Computed values

Compound  Space group  System  Theory  Remark  Result
CoH6C4O6  P21/c  -  r2SCAN+rVV10  -  magnetization M 0.00 Bohr magnetons per atom
Mg3Cr2S6  P-31c  -  r2SCAN  -  magnetization M 0.00 Bohr magnetons per atom
Rb3Au2Br  P4/mmm  -  HSE06  -  theoretical smallest valence-to-conduction band separation at the same k-point 2.48 eV
Ba3Sc2O7  I4/mmm  -  r2SCAN  -  heat of formation -3.02 eV atom⁻¹
Ni5InAs  P4/mmm  -  r2SCAN  -  magnetization M 0.00 Bohr magnetons per atom
KAgSe2  Pmmm  (021) surface  r2SCAN+rVV10  -  work function 3.95 eV
Sr2H3I  P-3m1  (0001) slab  r2SCAN  may be polar  surface energy 1.10 J m⁻²
Ba3Ga2Al3  P63/mmc  -  r2SCAN  -  tensile strain at maximum stress 24 %; ideal tensile strength in the [001] direction 3.93 GPa